DFT (PBEsol) predicts that K$_{2}$N$_{2}$F (No. 12) has a ΔE$_{f}$ of -1.17 eV/atom.